Computed values

* uncovered Ge(100)-p(2×2) with buckled surface dimers, reaction TiCl3* → TiCl2* + Cl* (further dissociation; following TiCl4 → TiCl3* + Cl*; the grafted Ti is bonded to two Ge of the surface), 1.28 nm² surface cell: transition-state theory on HSE06-D3(BJ)//r2SCAN+rVV10 (remark: not checked against measurements; a spin crossing wasn't calculated) log10[k(100 °C)/s⁻¹] -2.8, log10[k(200 °C)/s⁻¹] 0.4, log10[k(300 °C)/s⁻¹] 2.5, log10[k(400 °C)/s⁻¹] 4.0
* SiO2(101) surface (α-cristobalite) bearing 4.9 OH/nm² as single silanols, reaction O-VO(OiPr)2* → O-VHO(OiPr)* + Me2C=O (β-hydride elimination; following O-H* + VO(OiPr)3 → O-VO(OiPr)2* + iPrOH; the grafted V is bonded to one O of the surface), 1.63 nm² surface cell: transition-state theory on r2SCAN+rVV10 (remark: not checked against measurements; the products lie above the transition state) log10[k(100 °C)/s⁻¹] -12.3, log10[k(200 °C)/s⁻¹] -6.9, log10[k(300 °C)/s⁻¹] -3.4, log10[k(400 °C)/s⁻¹] -1.0
* otherwise clean GaAs(001)-c(4×4)α, reaction C(CH3)3* → H* + CH2C(CH3)2(g) (β-hydride elimination; the group's β H atom goes to a surface Ga atom that is two bonds from its site) at the two atoms of one dimer (Ga-C(CH3)3 and bare As), middle dimer of the dimer group, 1.28 nm² slab cell: transition-state theory on HSE06-D3(BJ)//r2SCAN+rVV10 (remark: not checked against measurements; its electronic state is in doubt) log10[k(400 °C)/s⁻¹] 0.0, log10[k(550 °C)/s⁻¹] 2.4, log10[k(700 °C)/s⁻¹] 4.1
* amorphous Al2O3 with an OH coverage of 7.2 nm⁻², etch step *Al + *OH + HF(g) → *Al-F + H2O(g) (HF turning OH into H2O), 1.11 nm² surface cell: transition-state theory on r2SCAN+rVV10 (remark: not checked against measurements; a barrierless path may exist; one patch of a glass that a learned potential made; other bonds change too; the products lie above the transition state; the surface is metastable, as it has a lower form) log10 of the surface reaction rate constant in s⁻¹ at 25 °C, from the adsorbed state 7.7, log10 of the surface reaction rate constant in s⁻¹ at 250 °C, from the adsorbed state 9.3, log10 of the surface reaction rate constant in s⁻¹ at 600 °C, from the adsorbed state 10.2
* amorphous Si3N4 with 4.3 NH2 and 4.3 NH per nm², etch step (*N)3Si(NH2) + HF(g) + HF(g) → (*N)3SiF + HF(g) + NH3(g) (HF replacing NH2, with a second HF as the proton's relay), Si site with initial Si–N bond lengths of 1.73, 1.73, 1.79 and 1.79 Å, cell area 1.16 nm²: transition-state theory on RPBE//r2SCAN+rVV10 (remark: r2SCAN+rVV10 missed its lab check on barriers; a higher saddle may lie on the way; its edge-sharing tetrahedra may be unusually reactive; one patch of a glass that a learned potential made; one site of one small amorphous model; the saddle covers only a later part of the step; the surface is metastable, as it has a lower form) log10 of the surface reaction rate constant in s⁻¹ at 25 °C, from the adsorbed state -2.2, log10 of the surface reaction rate constant in s⁻¹ at 250 °C, from the adsorbed state 4.1, log10 of the surface reaction rate constant in s⁻¹ at 600 °C, from the adsorbed state 7.3
* AlN(10-10), with one OH on each top Al and one H on each top N, etch step *Al + *OH + HF(g) + H2O(g) → *Al-F + H2O(g) + H2O(g) (HF turning OH into H2O, with H2O as the proton's relay), 0.93 nm² cell: transition-state theory on rev-vdW-DF2//r2SCAN+rVV10 (remark: not checked against measurements; the products lie above the transition state; the surface is metastable, as it has a lower form) log10 k (k in s⁻¹, reaction from the adsorbed state, 25 °C) 7.6, log10 k (k in s⁻¹, reaction from the adsorbed state, 250 °C) 9.6, log10 k (k in s⁻¹, reaction from the adsorbed state, 600 °C) 10.7
* bare bixbyite Y2O3(111), ligand transfer O* + SiF4 → O-SiF3* + F*, which hands F to a top Y atom (originally bonded to 5 O), 1.94 nm² cell: transition-state theory on r2SCAN+rVV10 (remark: not checked against measurements; the barrier may be largely the molecule's release from another site; the ligand ends on another atom) log10 of the surface reaction rate constant in s⁻¹ at 150 °C, from the adsorbed state 9.5, log10 of the surface reaction rate constant in s⁻¹ at 250 °C, from the adsorbed state 10.3, log10 of the surface reaction rate constant in s⁻¹ at 350 °C, from the adsorbed state 10.8
* otherwise clean InAs(110), reaction AsH2* → AsH* + H* (decomposition of an adsorbed fragment; the group's H moves to a surface As atom that is three or more bonds from its site) at two bonded surface atoms (In-AsH2 and As-H), 1.57 nm² cell: transition-state theory on RPBE//r2SCAN+rVV10 (remark: r2SCAN+rVV10 missed its lab check on barriers; a higher saddle may lie on the way; the surface rearranged as it relaxed) log10[k(400 °C)/s⁻¹] 2.3, log10[k(550 °C)/s⁻¹] 4.0, log10[k(700 °C)/s⁻¹] 5.1
* 2×1-reconstructed Si(100) surface with each dimer atom capped by a single hydrogen atom, reaction Si-H* + SiH3(NSi2H6) → Si-NSi2H6* + SiH4 (ligand's swap with surface hydrogen), 1.18 nm² supercell: transition-state theory on HSE06-D3(BJ)//r2SCAN+rVV10 with a CCSD(T) cluster correction (remark: not checked against measurements) base-10 logarithm of the forward reaction rate constant (s⁻¹) from the adsorbed complex at 300 °C -4.7, base-10 logarithm of the forward reaction rate constant (s⁻¹) from the adsorbed complex at 400 °C -2.4
* clean silicon (001) 2×1 surface under an equibiaxial in-plane strain of −1.5%, reaction Bi (adatom) + Si (top layer) → Bi (top layer) + Si (adatom) (an adatom's exchange into the top layer), 2.29 nm² surface cell: transition-state theory on rev-vdW-DF2//r2SCAN+rVV10 (remark: not checked against measurements; a structure isn't fully relaxed; its electronic state is in doubt; may be too high, as neighbouring dimers tilt alike at a saddle) log10[k(400 °C)/s⁻¹] 4.6, log10[k(600 °C)/s⁻¹] 6.6, log10[k(800 °C)/s⁻¹] 7.8, log10[k(1000 °C)/s⁻¹] 8.7
* NiCl2(10-14), ligand transfer Cl* + Hdmae → dmae* + HCl (dmae = 2-dimethylaminoethoxide), which hands dmae to a top Ni atom (originally bonded to 5 Cl), 1.44 nm² surface cell: transition-state theory on r2SCAN+rVV10 (remark: this method missed its lab check on barriers; a higher saddle may lie on the way; a lower path may exist; the barrier may be largely the molecule's release from another site) log10 of the surface reaction rate constant in s⁻¹ at 150 °C, from the adsorbed state -5.9, log10 of the surface reaction rate constant in s⁻¹ at 250 °C, from the adsorbed state -2.3, log10 of the surface reaction rate constant in s⁻¹ at 350 °C, from the adsorbed state 0.2
* OH-covered bixbyite In2O3(111), bridging OH site density 3.4 per nm², reaction O-H* + Ta(NMe2)5 → O-Ta(NMe2)4* + HNMe2 (first ligand exchange), 1.78 nm² surface cell: transition-state theory on rev-vdW-DF2//r2SCAN+rVV10 (remark: r2SCAN+rVV10 missed its lab check on barriers; a barrierless path may exist) log10 of the surface reaction rate constant in s⁻¹, starting from the adsorbed state, at 100 °C 10.5, log10 of the surface reaction rate constant in s⁻¹, starting from the adsorbed state, at 200 °C 10.9, log10 of the surface reaction rate constant in s⁻¹, starting from the adsorbed state, at 300 °C 11.1, log10 of the surface reaction rate constant in s⁻¹, starting from the adsorbed state, at 400 °C 11.3
* amorphous HfO2 with 6.7 OH per nm², reaction O-AlCl2* + H2O → O-AlCl(OH)* + HCl (co-reactant's ligand exchange; following O-H* + AlCl3 → O-AlCl2* + HCl; the grafted Al is bonded to one O and one OH of the surface), 1.19 nm² cell: transition-state theory on r2SCAN+rVV10 (remark: this method missed its lab check on barriers; a lower path may exist; one patch of a glass that a learned potential made; the barrier may be largely the molecule's release from another site; the products lie above the transition state) base-10 logarithm of the forward reaction rate constant (s⁻¹) from the adsorbed complex at 400 °C 4.7
* clean Si0.5Ge0.5(001)-(2×1) strained to Si (−2.0%), reaction SiH3CH3(g) → SiH2CH3* + H* (dissociative adsorption; SiH2CH3 goes to the Ge atom and H to the Si atom) at the two atoms of one dimer (bare Si and bare Ge), 2.36 nm² surface cell: transition-state theory on rev-vdW-DF2//r2SCAN+rVV10 (remark: r2SCAN+rVV10 missed its lab check on barriers; one random arrangement of the alloy) log10 of the surface reaction rate constant in s⁻¹, starting from the adsorbed state, at 800 °C 10.6, log10 of the surface reaction rate constant in s⁻¹, starting from the adsorbed state, at 1000 °C 11.0
* otherwise clean Ge(111)2×2 with adatoms, reaction CH3* + H* → CH4(g) (recombinative desorption) at an adatom and the nearest rest atom (Ge-CH3 and Sn-H), 1.66 nm² surface cell: transition-state theory on RPBE//r2SCAN+rVV10 (remark: r2SCAN+rVV10 missed its lab check on barriers) log10[k(300 °C)/s⁻¹] -4.5, log10[k(400 °C)/s⁻¹] -1.9, log10[k(500 °C)/s⁻¹] 0.1
* GaN(0001) with three quarters of the topmost Ga atoms bearing OH and the remaining quarter bearing H2O, reaction O-H* + AlMe3 → O-AlMe2* + CH4 (first ligand exchange), 1.05 nm² surface cell: transition-state theory on HSE06-D3(BJ)//r2SCAN+rVV10 (remark: r2SCAN+rVV10 missed its lab check on barriers; other bonds change too; the polar slab has an unscreened field) log10 of the surface reaction rate constant in s⁻¹, starting from the adsorbed state, at 100 °C 8.3, log10 of the surface reaction rate constant in s⁻¹, starting from the adsorbed state, at 200 °C 9.3, log10 of the surface reaction rate constant in s⁻¹, starting from the adsorbed state, at 300 °C 10.0, log10 of the surface reaction rate constant in s⁻¹, starting from the adsorbed state, at 400 °C 10.4